Formula; Space group; Method; Calculated electronic band gap [eV]
HfTe; P-6m2; r²SCAN; 0.0
Cu2CdSiTeS3; Cm; HSE06; 1.7
Cu16Cd8HfSn7Te32; I-42m; HSE06; 0.8
HgBeSe2; I-42d; G0W0 with spin-orbit coupling; 2.0